Computed values

Q: What does r²SCAN give for ScTiRu2 in P4/mmm?
A: The unscreened plasma energy of free electrons is 6.16 eV, the least unscreened plasma energy over polarisations is 5.98 eV, the lowest plasmon is 11.23 eV, the sunlight absorbed by an opaque piece is 42 %, the daylight through a 10 nm film is 14 % and the width of hyperbolic range is 0.00 eV.

Task: estimate the r²SCAN result for SrPtIn$_{2}$ in Cmcm, No. 63.
Answer: unscreened plasma energy of free electrons 4.29 eV, least unscreened plasma energy over polarisations 3.42 eV, lowest plasmon 11.24 eV, plasmonic quality −ε1/ε2 at 633 nm 0.10, sunlight absorbed by an opaque piece 42 % and daylight through a 10 nm film 29 %

Q: What does r²SCAN give for Ti$_{6}$SiAs$_{2}$ in P$\bar{6}$2m, No. 189?
A: The unscreened plasma energy of free electrons is 1.64 eV, the lowest plasmon is 19.12 eV, the plasmonic quality −ε1/ε2 at 633 nm is 0.43, the sunlight absorbed by an opaque piece is 43 %, the daylight through a 10 nm film is 34 % and the width of hyperbolic range is 0.00 eV.

Q: What does r²SCAN give for Zr3Ga5 in Cmcm?
A: The unscreened plasma energy of free electrons is 3.17 eV, the least unscreened plasma energy over polarisations is 2.90 eV, the lowest plasmon is 15.61 eV, the sunlight absorbed by an opaque piece is 46 %, the daylight through a 10 nm film is 23 % and the width of hyperbolic range is 0.00 eV.

Task: estimate the r²SCAN result for SrAl$_{12}$ in I4/mmm, No. 139.
Answer: unscreened plasma energy of free electrons 7.27 eV, least unscreened plasma energy over polarisations 6.97 eV, lowest plasmon 14.56 eV, plasmonic quality −ε1/ε2 at 633 nm 1.3, sunlight absorbed by an opaque piece 15 % and daylight through a 10 nm film 9 %

Task: estimate the r²SCAN result for Hf$_{4}$C$_{2}$Sb in Cmcm, No. 63.
Answer: unscreened plasma energy of free electrons 3.00 eV, least unscreened plasma energy over polarisations 2.29 eV, lowest plasmon 19.24 eV, sunlight absorbed by an opaque piece 50 %, daylight through a 10 nm film 35 % and width of hyperbolic range 0.00 eV

Q: What does r²SCAN give for La$_{4}$Rh$_{2}$Ag$_{5}$ in P2/m, No. 10?
A: The unscreened plasma energy of free electrons is 2.56 eV, the least unscreened plasma energy over polarisations is 2.20 eV, the lowest plasmon is 10.78 eV, the plasmonic quality −ε1/ε2 at 633 nm is 0.25, the sunlight absorbed by an opaque piece is 42 % and the daylight through a 10 nm film is 31 %.

Task: estimate the r²SCAN result for Sc$_{3}$Ir$_{2}$Ga in P4/mmm, No. 123.
Answer: unscreened plasma energy of free electrons 3.75 eV, lowest plasmon 13.96 eV, plasmonic quality −ε1/ε2 at 633 nm 0.25, sunlight absorbed by an opaque piece 43 %, daylight through a 10 nm film 29 % and width of hyperbolic range 0.00 eV

Task: estimate the r²SCAN+rVV10 result for BaSrIrCu in R3m.
Answer: unscreened plasma energy of free electrons 2.10 eV, least unscreened plasma energy over polarisations 1.85 eV, lowest plasmon 8.86 eV, sunlight absorbed by an opaque piece 50 %, daylight through a 10 nm film 38 % and width of hyperbolic range 0.00 eV

Task: estimate the r²SCAN result for Ba$_{3}$Mg$_{2}$In$_{4}$ in C2/m, No. 12.
Answer: unscreened plasma energy of free electrons 2.34 eV, least unscreened plasma energy over polarisations 1.78 eV, lowest plasmon 10.05 eV, plasmonic quality −ε1/ε2 at 633 nm 0.15, sunlight absorbed by an opaque piece 47 % and daylight through a 10 nm film 31 %

Task: estimate the r²SCAN+rVV10 result for Zr$_{2}$Te$_{3}$ in C2/m, No. 12.
Answer: unscreened plasma energy of free electrons 3.35 eV, least unscreened plasma energy over polarisations 2.68 eV, lowest plasmon 17.29 eV, sunlight absorbed by an opaque piece 57 %, daylight through a 10 nm film 51 % and width of hyperbolic range 0.00 eV

Q: What does r²SCAN give for Hf$_{2}$Al in P6$_{3}$/mmc, No. 194?
A: The unscreened plasma energy of free electrons is 3.82 eV, the least unscreened plasma energy over polarisations is 3.55 eV, the lowest plasmon is 16.71 eV, the sunlight absorbed by an opaque piece is 47 %, the daylight through a 10 nm film is 24 % and the width of hyperbolic range is 0.00 eV.

Task: estimate the r²SCAN result for Cu$_{2}$Au$_{3}$Ga$_{2}$ in C2/m, No. 12.
Answer: unscreened plasma energy of free electrons 6.83 eV, least unscreened plasma energy over polarisations 6.52 eV, lowest plasmon 11.80 eV, plasmonic quality −ε1/ε2 at 633 nm 1.2, sunlight absorbed by an opaque piece 25 % and daylight through a 10 nm film 26 %

Task: estimate the r²SCAN result for FeRhPtZn in F$\bar{4}$3m, No. 216.
Answer: unscreened plasma energy of free electrons 4.84 eV, sunlight absorbed by an opaque piece 43 %, daylight through a 10 nm film 17 % and mean interband ε2 from 800 to 2500 nm 20

Q: What does r²SCAN give for Ba2Pd2Ag15 in R-3m?
A: The unscreened plasma energy of free electrons is 4.36 eV, the least unscreened plasma energy over polarisations is 3.96 eV, the plasmonic quality −ε1/ε2 at 633 nm is 1.2, the sunlight absorbed by an opaque piece is 29 %, the daylight through a 10 nm film is 42 % and the width of hyperbolic range is 0.00 eV.

Task: estimate the r²SCAN result for LuMn$_{6}$Ge$_{6}$ in P6/mmm, No. 191.
Answer: unscreened plasma energy of free electrons 2.09 eV, least unscreened plasma energy over polarisations 1.37 eV, lowest plasmon 19.24 eV, sunlight absorbed by an opaque piece 47 %, daylight through a 10 nm film 24 % and width of hyperbolic range 0.00 eV

Task: estimate the r²SCAN result for Ni$_{5}$Zn$_{4}$In in P4/mmm, No. 123.
Answer: unscreened plasma energy of free electrons 5.44 eV, least unscreened plasma energy over polarisations 5.10 eV, lowest plasmon 13.48 eV, plasmonic quality −ε1/ε2 at 633 nm 0.49, sunlight absorbed by an opaque piece 39 % and daylight through a 10 nm film 40 %

Q: What does r²SCAN give for Y$_{2}$Co$_{3}$Ru in P6$_{3}$/mmc, No. 194?
A: The unscreened plasma energy of free electrons is 2.54 eV, the least unscreened plasma energy over polarisations is 2.13 eV, the lowest plasmon is 10.06 eV, the sunlight absorbed by an opaque piece is 40 %, the daylight through a 10 nm film is 17 % and the width of hyperbolic range is 0.00 eV.

Q: What does r²SCAN give for LaMg$_{5}$In$_{7}$ in Imm2, No. 44?
A: The unscreened plasma energy of free electrons is 4.71 eV, the least unscreened plasma energy over polarisations is 4.46 eV, the lowest plasmon is 11.37 eV, the plasmonic quality −ε1/ε2 at 633 nm is 0.69, the sunlight absorbed by an opaque piece is 24 % and the daylight through a 10 nm film is 14 %.

Task: estimate the r²SCAN result for Ni2CoGe in I4/mmm.
Answer: unscreened plasma energy of free electrons 3.56 eV, least unscreened plasma energy over polarisations 3.46 eV, lowest plasmon 18.69 eV, plasmonic quality −ε1/ε2 at 633 nm 0.37, sunlight absorbed by an opaque piece 35 % and daylight through a 10 nm film 21 %

Q: What does r²SCAN give for BaPt$_{3}$Ga$_{5}$ in Cmcm, No. 63?
A: The unscreened plasma energy of free electrons is 4.35 eV, the least unscreened plasma energy over polarisations is 2.54 eV, the lowest plasmon is 12.90 eV, the plasmonic quality −ε1/ε2 at 633 nm is 0.56, the sunlight absorbed by an opaque piece is 37 % and the daylight through a 10 nm film is 36 %.

Q: What does r²SCAN give for CaY$_{4}$S$_{4}$ in C2/m, No. 12?
A: The unscreened plasma energy of free electrons is 2.82 eV, the least unscreened plasma energy over polarisations is 2.45 eV, the lowest plasmon is 12.66 eV, the plasmonic quality −ε1/ε2 at 633 nm is 0.69, the sunlight absorbed by an opaque piece is 47 % and the daylight through a 10 nm film is 54 %.

Task: estimate the r²SCAN result for YRhAl11 in C2/m.
Answer: unscreened plasma energy of free electrons 5.53 eV, least unscreened plasma energy over polarisations 4.37 eV, lowest plasmon 15.98 eV, plasmonic quality −ε1/ε2 at 633 nm 0.71, sunlight absorbed by an opaque piece 24 % and daylight through a 10 nm film 14 %

Q: What does r²SCAN give for LaNi$_{4}$As$_{2}$ in R$\bar{3}$m, No. 166?
A: The unscreened plasma energy of free electrons is 3.92 eV, the least unscreened plasma energy over polarisations is 2.25 eV, the lowest plasmon is 15.12 eV, the sunlight absorbed by an opaque piece is 44 %, the daylight through a 10 nm film is 32 % and the width of hyperbolic range is 0.00 eV.